First-principles data

transition-state theory on HSE06-D3(BJ)//r2SCAN+rVV10 with a ωB97M-V cluster correction gives the reaction Zn-O-H* + AlMe3 → Zn-O-AlMe2* + CH4 (next cycle's ligand exchange; following O-H* + ZnMe2 → O-ZnMe* + CH4 and then O-ZnMe* + H2O → O-Zn(OH)* + CH4; the grafted Zn is bonded to one O and one OH of the surface) on SiO2(101) (α-cristobalite, 4.9 single silanols/nm²) (simulation box cross-sectional area: 1.63 nm2) (remark: r2SCAN+rVV10 missed its lab check on barriers) a log10(kf/s⁻¹) at 100 °C starting from the adsorbed pre-reaction complex of -2.4, a log10(kf/s⁻¹) at 200 °C starting from the adsorbed pre-reaction complex of 1.0, a log10(kf/s⁻¹) at 300 °C starting from the adsorbed pre-reaction complex of 3.3 and a log10(kf/s⁻¹) at 400 °C starting from the adsorbed pre-reaction complex of 4.8.

transition-state theory on HSE06-D3(BJ)//r2SCAN+rVV10 gives the reaction O-Zr(NMe2)3* + H2O → O-Zr(NMe2)2(OH)* + HNMe2 (co-reactant's ligand exchange; following O-H* + Zr(NMe2)4 → O-Zr(NMe2)3* + HNMe2; the grafted Zr is bonded to one O and two OH of the surface) on hydroxylated α-Al2O3(0001) slab carrying 15.3 bridging OH groups per square nanometre (simulation box cross-sectional area: 1.37 nm2) (remark: r2SCAN+rVV10 missed its lab check on barriers; a lower path may exist) a log10 of k in s⁻¹ for the step from an intermediate over the barrier at 100 °C of 4.4, a log10 of k in s⁻¹ for the step from an intermediate over the barrier at 200 °C of 6.0, a log10 of k in s⁻¹ for the step from an intermediate over the barrier at 300 °C of 7.0 and a log10 of k in s⁻¹ for the step from an intermediate over the barrier at 400 °C of 7.6.

transition-state theory on r2SCAN+rVV10 gives the reaction N-H* + Co(iPr-amd)2 → N-Co(iPr-amd)* + HiPr-amd (first ligand exchange; iPr-amd = N,N'-diisopropylacetamidinato) on NH2/NH-terminated β-Si3N4(0001) (6.0 NH2 nm⁻², 6.0 NH nm⁻²) (slab model with a 1.50 nm² lateral cell) (remark: this method missed its lab check on barriers; a higher saddle may lie on the way; the products lie above the transition state) a lg(k/s⁻¹), adsorbed state → TS, at 100 °C of 6.2, a lg(k/s⁻¹), adsorbed state → TS, at 200 °C of 7.5, a lg(k/s⁻¹), adsorbed state → TS, at 300 °C of 8.2 and a lg(k/s⁻¹), adsorbed state → TS, at 400 °C of 8.8.

transition-state theory on r2SCAN+rVV10 gives the reaction SiH2I2(g) → SiH2I* + I* (dissociative adsorption; SiH2I goes to the Si rest atom and I to the Si adatom) at an adatom and the nearest rest atom (bare Si and bare Si) on clean silicon (111) surface with a 2×2 array of adatoms (slab model with a 1.54 nm² lateral cell) (remark: this method missed its lab check on barriers) a lg(k/s⁻¹), adsorbed state → TS, at 800 °C of 11.0 and a lg(k/s⁻¹), adsorbed state → TS, at 1000 °C of 11.2.

transition-state theory on r2SCAN+rVV10 gives the reaction O-H* + SiH3(NiPr2) → O-SiH3* + HNiPr2 (first ligand exchange) on hydroxylated hexagonal La2O3(0001) (10.0 OH nm⁻²) (slab model with a 1.20 nm² lateral cell) (remark: this method missed its lab check on barriers; a higher saddle may lie on the way) a lg(k/s⁻¹), adsorbed state → TS, at 100 °C of 11.2, a lg(k/s⁻¹), adsorbed state → TS, at 200 °C of 11.5, a lg(k/s⁻¹), adsorbed state → TS, at 300 °C of 11.8 and a lg(k/s⁻¹), adsorbed state → TS, at 400 °C of 11.9.

transition-state theory on r2SCAN+rVV10 gives the reaction AsH2C(CH3)3(g) + CH3* → AsHC(CH3)3* + CH4(g) (exchange with a surface group; the molecule's H atom bonds to the surface group's C atom, and the rest of the molecule stays on the surface) at a surface In atom on otherwise bare InP(111)A-(2 × 2) surface (co-adsorbed H on an adjacent P, slab supercell with 1.80 nm² surface area per side) (remark: not checked against measurements) a lg(k/s⁻¹), adsorbed state → TS, at 400 °C of 5.9, a lg(k/s⁻¹), adsorbed state → TS, at 550 °C of 7.1 and a lg(k/s⁻¹), adsorbed state → TS, at 700 °C of 7.9.

transition-state theory on HSE06-D3(BJ)//r2SCAN+rVV10 predicts that the etch step (*Ge)SiF3 + HF(g) + H2O(g) → *GeH + H2O(g) + SiF4(g) (HF breaking the last Si-Ge back bond, with H2O as the proton's relay) on H-terminated Ge(111) (one H per surface Ge atom) (simulation box with 1.25 nm² in-plane area) (remark: r2SCAN+rVV10 missed its lab check on barriers; other bonds change too) has a log₁₀[k(25 °C)/s⁻¹] for reaction from the adsorbed complex of -8.1, a log₁₀[k(250 °C)/s⁻¹] for reaction from the adsorbed complex of 0.0 and a log₁₀[k(600 °C)/s⁻¹] for reaction from the adsorbed complex of 4.3.

transition-state theory on r2SCAN+rVV10 predicts that the reaction O-H* + InEt3 → O-InEt2* + C2H6 (first ligand exchange) on amorphous InGaZnO4 with a surface OH density of 6.9 nm⁻² (simulation box cross-sectional area: 1.16 nm2) (remark: this method missed its lab check on barriers; one patch of a glass that a learned potential made) has a log10(kf/s⁻¹) at 100 °C starting from the adsorbed pre-reaction complex of 8.6, a log10(kf/s⁻¹) at 200 °C starting from the adsorbed pre-reaction complex of 9.4, a log10(kf/s⁻¹) at 300 °C starting from the adsorbed pre-reaction complex of 9.9 and a log10(kf/s⁻¹) at 400 °C starting from the adsorbed pre-reaction complex of 10.3.